Simulation summary

- AgCuPdSn (space group Pm), -1.2% biaxial strain in the (100) plane: PBEsol average volume per atom 15.8 Å^3/atom
- Ge5SiN8 (space group I-4): PBEsol electron band mass 0.25 m_0